DFT results

free-standing slab model of the (011) surface of polar orthorhombic Pmn2_1 HfO2 containing 5 cation layers, indexed with a = 3.4 Å, b = 5.1 Å, c = 3.8 Å, clean slab biaxially strained by +1.5% by r²SCAN+rVV10 (remark: not checked against measurements) => interlayer spacing between cation layers 1 and 2 (numbered from the positively polarized surface) 2.881 Å, interlayer spacing between cation layers 2 and 3 (numbered from the positively polarized surface) 2.912 Å, interlayer spacing between cation layers 3 and 4 (numbered from the positively polarized surface) 2.912 Å, interlayer spacing between cation layers 4 and 5 (numbered from the positively polarized surface) 2.881 Å